Mg3Pd4In2 in R-3m / r²SCAN+rVV10 / modulus of elasticity in shear 48 GPa / modulus of elasticity 125 GPa
YPdGa2 in Cmcm / r2SCAN meta-GGA / modulus of elasticity in shear 56 GPa / modulus of elasticity 143 GPa